BEEF-vdW, on RPBE's structures predicts that the (0001) surface plane of Hf<sub>2</sub>Zr<sub>2</sub>Pb<sub>2</sub>C<sub>3</sub> (space group P-3m1) (slab: large) has an O adsorption energy (BEEF-vdW) of 1.66 eV.

BEEF-vdW, on RPBE's structures predicts that the (0001) surface plane of CoNi<sub>2</sub> (space group P-3m1) (slab: large) has an O adsorption energy (BEEF-vdW) of 0.36 eV.